Computed values

- SnO2 (tin dioxide), 2D form: DFT (PBE) mean in-plane Young's modulus of the sheet 116.1 N/m